DFT results

[HLE17] monoclinic Sc₂S₂O₆ClF in Pm, on the lattice of Sc2Se2O6ClF: calculated band-gap energy = 3.53 eV
[HSE06] RbScF2BrCl in I4/mmm: calculated band-gap energy = 5.61 eV
[HSE06] cubic ZnRuNa₂C₆N₆ in Fm3̄m: calculated band-gap energy = 3.77 eV
[HSE06] orthorhombic As₂Te₅ in Fdd2 (remark: doubtful: it relaxed to a cell whose proportions differ from the given one's by over 8%): calculated band-gap energy = 1.78 eV
[PBEsol] hexagonal CuAuCa₂P₂ in P6̄m2, +0.5% biaxial strain in the (10-10) plane: calculated band-gap energy = 0.00 eV
[HSE06] tetragonal RhIrTi₄ in P4/mmm: calculated band-gap energy = 0.00 eV
[HSE06] tetragonal MgB₂GeN₄ in I4̄2m, -2.4% uniaxial strain along [100]: calculated band-gap energy = 4.27 eV
[HISS] orthorhombic ordered CaAuAs₀.₂₅P₀.₇₅ in Fmm2: calculated band-gap energy = 0.00 eV
[revTPSS] Mg2CdZnO4 in P4mm: calculated band-gap energy = 0.57 eV
[HSE06] orthorhombic V₂ZrC₂ in Immm: calculated band-gap energy = 0.00 eV
[r2SCAN+SOC] Fr4AgBr3 in Cmmm: calculated band-gap energy = 2.13 eV
[r2SCAN0+SOC] Ga2Al2B3Sb7 in I-4m2: calculated band-gap energy = 1.09 eV
[AM05] orthorhombic Mn₆V₃Nb₂Ta in Cmmm: calculated band-gap energy = 0.00 eV
[HSE06] Ga3Al2N4As in R3m: calculated band-gap energy = 0.00 eV
[LDA] monoclinic SbO₂ in C2/c, on the lattice of BiO2: calculated band-gap energy = 1.39 eV [measured: unstrained SbO2 (phase not stated): optical gap 2.95 eV (UV spectroscopy)]
[HSE06] NaRhCl6 in R-3: calculated band-gap energy = 0.00 eV